1. low quartz (silicon(IV) oxide), defect pair of B substituting for Si and interstitial H, total spin moment of 1 μB in the +1 charge state and 0 μB in the 0 charge state: DD-r²SCAN (remark: one vibration describes it poorly; such values missed their lab check) dimensionless Huang–Rhys coupling constant S for the defect relaxing in charge state +1 from its charge 0 geometry 35, effective vibrational energy ħΩ of the charge +1 state along the +1/0 configuration coordinate 41 meV, dimensionless Huang–Rhys coupling constant S for the defect relaxing in charge state 0 from its charge +1 geometry 63, effective vibrational energy ħΩ of the charge 0 state along the +1/0 configuration coordinate 33 meV, full width at half maximum of the emission band at 0 K for electron capture at charge +1 0.63 eV
2. m-hafnium(IV) oxide, interstitial N, total spin moment of 0 μB in the -1 charge state and 1 μB in the -2 charge state: HISS (remark: a lower electronic state was found; one charge is never the lowest (negative U); one vibration describes it poorly; from an extrapolated curve; such values missed their lab check) dimensionless Huang–Rhys coupling constant S for the defect relaxing in charge state -2 from its charge -1 geometry 120
3. beta-trisilicon tetranitride (space group P63/m), interstitial Pt, total spin moment of 1 μB in the +1 charge state and 0 μB in the 0 charge state: DFT (r2SCAN) (remark: one vibration describes it poorly; such values missed their lab check) dimensionless Huang–Rhys coupling constant S for the defect relaxing in charge state +1 from its charge 0 geometry 80, effective vibrational energy ħΩ of the charge +1 state along the +1/0 configuration coordinate 10 meV, dimensionless Huang–Rhys coupling constant S for the defect relaxing in charge state 0 from its charge +1 geometry 90, effective vibrational energy ħΩ of the charge 0 state along the +1/0 configuration coordinate 13 meV, full width at half maximum of the emission band at 0 K for electron capture at charge +1 0.41 eV